DFT results

At the DFT-r2SCAN level, a neutral vacant molybdenum site (Va$_\text{Mo}$) (14-fold site) in Mo$_4$Fe$_3$ intermetallic in Cmmm, #65 (simulation box of 42 atoms) (remark: doubtful: the cells may be in different spin or electronic states, so their differences needn't come from the stated change) shows an electronic density of states near the Fermi level (within about 0.4 eV) of 0.925 states/eV per atom, a DOS spin polarization near E$_F$ of -5.09 %, a net spin magnetisation per cell of 6.947 μ_B and a highest spin magnetic moment among all atomic sites of 2.702 μ_B.
According to r2SCAN+SOC, a neutral vacant platinum site (Va$_\text{Pt}$) in ZrPtSi (zirconium platinum silicide) in P6$_3$mc, #186 (simulation box of 36 atoms) has an electronic density of states near the Fermi level (within about 0.4 eV) of 0.244 states/eV per atom.
At the DFT-HSE06 level, Mo substituting for Ti in TiRh3 in Pm-3m (1 in 8) shows an electronic density of states near the Fermi level (within about 0.4 eV) of 0.496 states/eV per atom.
At the DFT-r2SCAN level, a neutral vacant iridium site (Va$_\text{Ir}$) in Ir$_2$LaGeSi in I4mm, #107 (simulation box of 25 atoms) shows an electronic density of states near the Fermi level (within about 0.4 eV) of 0.392 states/eV per atom.
At the HSE12s level, Sc$_3$Ir$_2$CoSn$_3$ intermetallic in P$\bar{6}$2m, #189 shows an electronic density of states near the Fermi level (within about 0.4 eV) of 0.280 states/eV per atom, a DOS spin polarization near E$_F$ of -9.16 % and a highest spin magnetic moment among all atomic sites of 1.409 μ_B.
At the r2SCAN+SOC level, lead substituting for tin (Pb$_\text{Sn}$) (site 6 of 7) in Sn$_7$GeSi$_6$ in R3m, #160 (sublattice concentration 1/21) shows an electronic density of states near the Fermi level (within about 0.4 eV) of 0.149 states/eV per atom.
According to DFT-HSE06, titanium substituting for hafnium (Ti$_\text{Hf}$) (15-fold site) in Hf$_5$AlSn$_2$ intermetallic in C2/c, #15 (sublattice concentration 1/20) has an electronic density of states near the Fermi level (within about 0.4 eV) of 0.614 states/eV per atom.
At the SG4 level, Ta3Nb2TiC6 in P-1 shows an electronic density of states near the Fermi level (within about 0.4 eV) of 0.337 states/eV per atom.
According to DFT-r2SCAN, platinum substituting for germanium (Pt$_\text{Ge}$) (site 2 of 2) in Pd$_2$Ge (palladium germanide) in P31m, #157 (sublattice concentration 1/9) has an electronic density of states near the Fermi level (within about 0.4 eV) of 0.355 states/eV per atom.
According to r2SCAN+SOC, tantalum substituting for zirconium (Ta$_\text{Zr}$) (7-fold site) in Zr$_5$Ge$_4$ (zirconium germanide) in P6$_3$/mcm, #193 (sublattice concentration 1/20) has an electronic density of states near the Fermi level (within about 0.4 eV) of 0.441 states/eV per atom.
According to HSE12s, Hf$_2$RuRh intermetallic in Fm$\bar{3}$m, #225 has an electronic density of states near the Fermi level (within about 0.4 eV) of 0.630 states/eV per atom.
At the r2SCAN+SOC level, gold substituting for silver (Au$_\text{Ag}$) (next to 10 Ag) in ScAg$_5$ intermetallic in P4/mmm, #123 (sublattice concentration 1/20) shows an electronic density of states near the Fermi level (within about 0.4 eV) of 0.414 states/eV per atom.
At the DFT-r2SCAN level, aluminum substituting for germanium (Al$_\text{Ge}$) in MoTiSiGe in Pmm2, #25 (sublattice concentration 1/8) shows an electronic density of states near the Fermi level (within about 0.4 eV) of 0.578 states/eV per atom.
At the mBEEF level, antimony substituting for germanium (Sb$_\text{Ge}$) (4-fold site) in Ba$_2$Au$_4$ZnGe$_3$ (barium gold zinc germanide) in P$\bar{4}$m2, #115 (6.67% Sb-doped) shows an electronic density of states near the Fermi level (within about 0.4 eV) of 0.425 states/eV per atom.
According to DFT-r2SCAN, HfTi2MoC2N2 in C2 has an electronic density of states near the Fermi level (within about 0.4 eV) of 0.345 states/eV per atom and a mixing energy relative to Ti$_3$MoC$_2$N$_2$ and Hf$_3$MoC$_2$N$_2$ in the Imm2 structure of 27.15 meV/atom.
At the DFT-HSE06 level, a neutral vacant titanium site (Va$_\text{Ti}$) in TiCoAl intermetallic in Cmcm, #63 (simulation box of 36 atoms) shows an electronic density of states near the Fermi level (within about 0.4 eV) of 0.395 states/eV per atom.
According to DFT (LDA), a neutral Te vacancy (3-fold site) in RhAgTe4 in P2/m (24-atom cell) has an electronic density of states near the Fermi level (within about 0.4 eV) of 0.445 states/eV per atom.
At the r2SCAN+rVV10 level, a neutral Ni-on-Co antisite (next to 2 Co, 4 Fe, 4 Ni and 2 Pt) in Fe2Co2PtNi3 in Pmm2 (32-atom cell) shows an electronic density of states near the Fermi level (within about 0.4 eV) of 0.608 states/eV per atom, a DOS spin polarization near E$_F$ of -56.70 %, a net spin magnetisation per cell of 48.45 μ_B and a highest spin magnetic moment among all atomic sites of 3.268 μ_B.
At the HISS level, Sn$_3$TiS$_6$Te$_2$ in P3m1, #156 shows an electronic density of states near the Fermi level (within about 0.4 eV) of 0.126 states/eV per atom.
At the DFT-r2SCAN level, substitutional phosphorus (P$_\text{Se}$) in Se in Pm$\bar{3}$m, #221 (sublattice concentration 1/32) shows an electronic density of states near the Fermi level (within about 0.4 eV) of 0.514 states/eV per atom.
At the DFT-HSE06 level, a neutral Mg vacancy in MgY3Ir2RhZn2 in Amm2 (36-atom cell) shows an electronic density of states near the Fermi level (within about 0.4 eV) of 0.362 states/eV per atom.
According to DFT-PBEsol, Ni substituting for Cu in La8CoCu2 in C2/m (1 in 6) has an electronic density of states near the Fermi level (within about 0.4 eV) of 1.182 states/eV per atom.
At the DFT-r2SCAN level, Zr6NO in P-31c shows an electronic density of states near the Fermi level (within about 0.4 eV) of 0.621 states/eV per atom.
At the r2SCAN+rVV10 level, manganese substituting for titanium (Mn$_\text{Ti}$) (8-fold site) in Ti$_4$WRu$_3$ intermetallic in P4/mmm, #123 (sublattice concentration 1/16) shows an electronic density of states near the Fermi level (within about 0.4 eV) of 0.596 states/eV per atom, a DOS spin polarization near E$_F$ of 11.82 %, a net spin magnetisation per cell of 3.993 μ_B and a highest spin magnetic moment among all atomic sites of 3.842 μ_B.